Calculated properties

Crystal & Symmetry & Functional & Result \\
\hline
rhombohedral V$_{3}$Cr$_{2}$ & R$\bar{3}$m & BEEF-vdW & volume per atom 13 Å^3/atom \\
rhombohedral HgBe$_{4}$SSe$_{4}$ & R3m & r²SCAN & direction-averaged hole mass m$_{h}$ (harmonic mean) 0.501 m0 \\